Computed values

Within PBEsol on HSE06 geometries, a carbon–sulfur defect pair (C_i–S_Si) in Si-I (charge +1, spin 1/2, about Cs symmetry, nucleus: Si with 1 C at 1.89 Å and 3 Si at 2.34 to 2.43 Å, 1.89 Å from the atom with the most spin) (remark: another electronic state than HSE06's; the isotropic part lacks core polarization) is found to have a ²⁹Si isotropic hyperfine coupling constant of 4.79 MHz and a ²⁹Si dipolar hyperfine coupling T (A∥ = a_iso + 2T) of 0.70 MHz.
Within r2SCAN on HSE06 geometries, a vacancy–fluorine defect pair (V_Si–F_C) in 4H-SiC (4H polytype, charge -2, spin 1/2, on the hexagonal site of Si and the quasi-cubic site of C, about C1 symmetry, nucleus: Si with 4 C at 1.84 to 1.89 Å, 1.84 Å from the atom with the most spin) (remark: the isotropic part lacks core polarization) is found to have a ²⁹Si isotropic hyperfine coupling constant of 30.9 MHz and a ²⁹Si dipolar hyperfine coupling T (A∥ = a_iso + 2T) of 0.71 MHz.
Arsenic replacing nitrogen (As_N) in β-Si3N4 (charge -3, spin 1/2, on the N site with 3 Si at a mean 1.74 Å, about C1 symmetry, nucleus: Si with 3 N at 1.80 to 1.98 Å and 1 As at 2.28 Å, 2.28 Å from the atom with the most spin) was studied in DD-PBE0 on HSE06 geometries (remark: this charge is never the stable one; the isotropic part lacks core polarization), where its ²⁹Si isotropic hyperfine coupling constant equals -156 MHz and its ²⁹Si dipolar hyperfine coupling T (A∥ = a_iso + 2T) equals -13.4 MHz.